Computed values

With hybrid DFT (HSE06), we obtain for a (010)-oriented surface of Al2 O3 in No. 15 (8.6 Å thin film) an electron affinity of 2.96 eV. Experimentally, Al2 O3 (amorphous) has an electron affinity of 3 eV. Calculations on a (010)-oriented surface of C2 Si1 Ti1 in No. 26 (11.9 Å thin film) with WC yield an electron affinity of 3.43 eV.